Computed values

[r²SCAN] MoO(PO4) (P4/n), (001) surface: surface energy = 0.17 J/m2
[r2SCAN+rVV10] KBaCuTeO6 (Imm2), (001) surface (remark: perhaps lowered by a distortion): surface energy = 0.61 J/m2
[HSE] Cs2CuAlCl5F (P21/m): magnetization M = 0.00 μB/atom
[r²SCAN] BaRu2P2 (I4/mmm), face: (0 0 1): area fraction of {001} facets in the Wulff shape = 32 %
[r²SCAN] Sc6AsS3 (P21/m): E_form = -1.57 eV/atom
[r²SCAN] Cu6IrO8 (P2/m): mass density = 6.40 g/cm3, E_compound − E_competing phases = 135 meV per atom, cohesive energy (E_coh) = 4.22 eV/atom, density of states at the Fermi level = 0.21 per eV per atom
[r2SCAN+rVV10] K4Ge2Te (Fd-3m): mass density = 2.47 g/cm3, E_compound − E_competing phases = 142 meV per atom, cohesive energy (E_coh) = 2.58 eV/atom
[r2SCAN+rVV10] NaLaCO4 (Pnma): mass density = 4.96 g/cm3, E_compound − E_competing phases = 117 meV per atom, cohesive energy (E_coh) = 5.95 eV/atom
[r²SCAN] BeZrN2 (P3m1): magnetization M = 0.00 μB/atom
[r2SCAN+rVV10] In2Al3As5 (Pmn21): mass density = 4.60 g/cm3, E_compound − E_competing phases = 18 meV per atom, cohesive energy (E_coh) = 3.67 eV/atom
[rev-vdW-DF2] magnesium thioaluminate (R-3m): mass density = 2.37 g/cm3, E_compound − E_competing phases = 42 meV per atom
[r²SCAN] PbGe24Si11O72 (P1): mass density = 3.47 g/cm3, cohesive energy (E_coh) = 5.33 eV/atom
[r²SCAN] LiTcP (P4/nmm): incompressibility = 95 GPa
[r²SCAN] ScTa5C6 (C2/m), (10-1) surface: surface energy = 1.73 J/m2
[HSE] La2YMgO5Cl (Pcca): computed minimum direct band gap = 4.35 eV
[r2SCAN+rVV10] LiCa2YMg2S6 (C2/m): mass density = 2.89 g/cm3, E_compound − E_competing phases = 30 meV per atom, cohesive energy (E_coh) = 4.78 eV/atom